La3Sn7 (space group Cmmm) / DFT (r2SCAN) / Δ_SC 0.35 meV / relative spread of the superconducting gap 85 % / London penetration depth λ_L 79 nm / coherence length 170 nm / electronic specific heat coefficient γ including electron-phonon enhancement 20 mJ/(K² mol of formula units) / total DOS at the Fermi level (both spins) 0.44 per eV per atom
HfAl4C4 (space group P-3m1, No. 164) / DFT (r2SCAN) / average linear coefficient of thermal expansion (CTE) at 100 K 2.0 ppm/°C / average linear coefficient of thermal expansion (CTE) at 200 K 4.3 ppm/°C / average linear coefficient of thermal expansion (CTE) at 300 K 5.8 ppm/°C / average linear coefficient of thermal expansion (CTE) at 400 K 6.7 ppm/°C / average linear coefficient of thermal expansion (CTE) at 500 K 7.3 ppm/°C / average linear coefficient of thermal expansion (CTE) at 700 K 7.8 ppm/°C